| crystal | symmetry | method | remark | energy of mixing from MoNbS2Se2 and WNbS2Se2 in the P-6m2 structure [meV/atom] |
|---|---|---|---|---|
| MoWNb₂S₄Se₄ | Pmm2, No. 25 | r²SCAN+D3(BJ) | doubtful: the cell and its end members may not have kept one structure | -1.154 |